DFT results

At the PET-OMat-S (machine-learned potential) level, a 2D sheet of WMoS4 (Pm) (thickness 1 layer) (remark: doubtful: it includes the strain energy of another functional's geometry) shows a formation energy of -0.9 eV/atom.

According to SevenNet-0 (machine-learned potential), Rb2LiInCl6 (R-3m) has a formation energy of -1.7 eV/atom.

According to LDA, Y4ScInN6 (Cm) (remark: doubtful: it includes the strain energy of another functional's geometry) has a formation energy of -1.8 eV/atom.

According to PET-OMAD-S (machine-learned potential), Cs2Cd2Cl3Br3 (P-6m2) has a formation energy of -1.5 eV/atom.

At the PBEsol level, a 2D sheet of ZrTe5 (remark: doubtful: it includes the strain energy of another functional's geometry) shows a formation energy of -0.5 eV/atom.

At the PBEsol level, Cr3Si (Pm-3n) (remark: doubtful: it includes the strain energy of another functional's geometry) shows a formation energy of -0.4 eV/atom. Experimentally, Cr3Si (Pm-3n) has a formation enthalpy of -30 kcal/mol (298 K).

According to r²SCAN, Ga3Al2Sb5 (Imm2) (remark: doubtful: it includes the strain energy of another functional's geometry) has a formation energy of -0.2 eV/atom.

At the r²SCAN level, LiAgO (I4/mmm) shows a formation energy of -1.1 eV/atom.

According to PBEsol, FeCoNi2 (Pmmm) has a formation energy of 0.1 eV/atom.

At the MACE-MPA-0+D3(BJ) (machine-learned potential) level, Cs2BiSbO4 (C2) (remark: doubtful: it relaxed to a cell whose proportions differ from the given one's by over 8%) shows a formation energy of -1.6 eV/atom.

According to PBEsol, InGa4Sb5 (R3m) has a formation energy of -0.1 eV/atom.

According to r²SCAN, CdHg3Te4 (P-43m) has a formation energy of -0.3 eV/atom.

At the PET-MAD-S 1.6+D3(BJ) (machine-learned potential) level, a sheet of PbSiCS (R3m) (1 layer) shows a formation energy of 0.4 eV/atom.

According to PBE, MnFeTe2 (P-3m1) has a formation energy of 0.0 eV/atom.

At the PBEsol level, MgCdIn4O8 (F-43m) shows a formation energy of -1.8 eV/atom.

According to SCAN, Ti3SnO8 (P3m1) (remark: doubtful: it includes the strain energy of another functional's geometry) has a formation energy of -2.8 eV/atom.

At the r2SCAN+rVV10 level, Mo3ReS4Te4 (Pm) (remark: doubtful: it includes the strain energy of another functional's geometry) shows a formation energy of -0.5 eV/atom.

At the PBE level, GeS2-II (remark: doubtful: it includes the strain energy of another functional's geometry) shows a formation energy of -0.3 eV/atom. Experiment gives GeS2 (phase not stated) a formation enthalpy of -125.4 kJ/mol, or -0.4332 eV/atom (298 K).

At the PBEsol level, SnGe2Te3 (Cm) shows a formation energy of -0.2 eV/atom.

According to PET-OMat-S (machine-learned potential), Ta3MoW2N6 (P3) has a formation energy of -0.8 eV/atom.

According to LDA, In2AlAs3 (I-4m2) (remark: doubtful: it includes the strain energy of another functional's geometry) has a formation energy of -0.3 eV/atom.

According to r2SCAN+rVV10, a 2D sheet of GeSb2Se2Te2 (R3m) (thickness 1 layer) (remark: doubtful: it includes the strain energy of another functional's geometry) has a formation energy of -0.1 eV/atom.

According to PBEsol, GePbN2O (Cm) has a formation energy of 0.0 eV/atom.

According to SevenNet-l3i5+D3(BJ) (machine-learned potential), ScAlO3 (R32) has a formation energy of -3.3 eV/atom.